Q: What does rVV10 give for MnBN₂ (P6̄m2, no. 187)?
A: The formation energy is -0.04 eV/atom.

Q: What does DFT (LDA) give for RbOs2O6 (Fd-3m) (remark: doubtful: it includes the strain energy of another functional's geometry)?
A: The formation energy is -1.55 eV/atom.

Task: estimate the r²SCAN+rVV10 result for RbNaPb₂I₆ (P4/mmm, no. 123) (remark: doubtful: it includes the strain energy of another functional's geometry).
Answer: formation energy -1.13 eV/atom

Q: What does PW91 give for BaSrHf2O6 (Fm-3m) (remark: doubtful: it includes the strain energy of another functional's geometry)?
A: The formation energy is -3.36 eV/atom.

Q: What does SevenNet-l3i5 (machine-learned potential) give for Cu2BrI (Pmc21)?
A: The formation energy is -0.27 eV/atom.

Task: estimate the DFT (LDA) result for TaNbCN (C2).
Answer: formation energy -1.08 eV/atom

Q: What does DFT-PBEsol give for Ga₃P₂As (Imm2, no. 44)?
A: The formation energy is -0.37 eV/atom.

Q: What does rSCAN give for ordered Sc₀.₈Ga₀.₂N (R3̄m, no. 166) (remark: doubtful: it includes the strain energy of another functional's geometry)?
A: The formation energy is -1.80 eV/atom.

Q: What does PBEsol+D3(BJ) give for BeHg₂Zn₂Te₅ (R3m, no. 160)?
A: The formation energy is -0.16 eV/atom.

Task: estimate the DFT-PBE result for scandium tantalate (ScTaO₄) (P2₁, no. 4).
Answer: formation energy -3.16 eV/atom

Q: What does DFT-PBE give for Ni3Zn3Sn2 (Pmm2)?
A: The formation energy is -0.05 eV/atom.

Q: What does DFT-PBE give for titanium dioxide (TiO₂) (Pnma, no. 62)?
A: The formation energy is -3.02 eV/atom.
Measurements on TiO2 (phase not stated) find a formation enthalpy of -944.7 kJ/mol, or -3.264 eV/atom (298 K).

Q: What does WC give for LiAgSnSb₂ (P4̄m2, no. 115)?
A: The formation energy is -0.10 eV/atom.

Task: estimate the DFT-PBE result for RbScNb₂O₆ (I4̄2m, no. 121).
Answer: formation energy -2.63 eV/atom

Task: estimate the DFT (LDA) result for TaSnS₄ (P2/m, no. 10) (remark: doubtful: it includes the strain energy of another functional's geometry).
Answer: formation energy -0.81 eV/atom

Task: estimate the PW91 result for Hf2Ti2MoN5 (I4mm) (remark: doubtful: it includes the strain energy of another functional's geometry).
Answer: formation energy -1.44 eV/atom

Task: estimate the DFT-PBE result for NbP (P63/mmc) (remark: doubtful: it includes the strain energy of another functional's geometry).
Answer: formation energy -0.81 eV/atom

Task: estimate the PBE+D3(BJ) result for In₃GaSe₂S₂ (P3m1, no. 156).
Answer: formation energy -0.54 eV/atom

Q: What does DFT-PBEsol give for Y₃Al₂InN₆ (P31m, no. 157)?
A: The formation energy is -1.19 eV/atom.

Q: What does DFT-PBE give for YNi₅Sb (Pnma, no. 62)?
A: The formation energy is -0.37 eV/atom.

Q: What does optB88-vdW give for GeNbCSn (Pmm2)?
A: The formation energy is 0.56 eV/atom.

Task: estimate the MACE-MPA-0 (machine-learned potential) result for GeSiO4 (P21212).
Answer: formation energy -2.22 eV/atom

Task: estimate the DFT (LDA) result for CuScPCl (R3m) (remark: doubtful: it includes the strain energy of another functional's geometry).
Answer: formation energy -0.80 eV/atom

Task: estimate the PET-OMAD-S+D3(BJ) (machine-learned potential) result for Ga2AlN3 (P63mc).
Answer: formation energy -0.97 eV/atom

Task: estimate the DFT (r2SCAN) result for Ca₃Ga₈ (Immm, no. 71).
Answer: formation energy -0.52 eV/atom

Q: What does PET-OMAD-S (machine-learned potential) give for Pt₃Au (Pm3̄m, no. 221)?
A: The formation energy is 0.05 eV/atom.

Q: What does PBE+D3(BJ) give for ReSSe (P6̄m2, no. 187)?
A: The formation energy is -0.25 eV/atom.

Task: estimate the DFT-PBEsol result for Ni3Au3Sn2 (P-6m2).
Answer: formation energy -0.02 eV/atom

Q: What does DFT (r2SCAN) give for ordered RuGe₀.₂₅Si₀.₇₅ (R3, no. 146)?
A: The formation energy is -0.55 eV/atom.

Q: What does MACE-MPA-0 (machine-learned potential) give for Sr₂NbTiO₆ (I4/m, no. 87)?
A: The formation energy is -3.12 eV/atom.

Task: estimate the DFT (LDA) result for TaPtAs2I2 (Pm) (remark: doubtful: it includes the strain energy of another functional's geometry).
Answer: formation energy -0.31 eV/atom

Q: What does DFT (LDA) give for barium iron tantalate (Ba₂FeTaO₆) (P4/mmm, no. 123)?
A: The formation energy is -2.91 eV/atom.